Computed values

At the HSE level, tetragonal perovskite potassium niobate (+2% biaxial strain in the (110) plane) (remark: doubtful) shows an electron band mass of 0.44 m0. According to GLLB-SC, Ne (space group Fm-3m) (remark: doubtful: the result may owe much to the strain of another method's geometry) has an electron band mass of 0.82 m0. In experiments on Ne (solid, Fm-3m), the electron mass is 0.5 m_e (from Wannier series of methyl iodide impurity, impurity absorption spectra).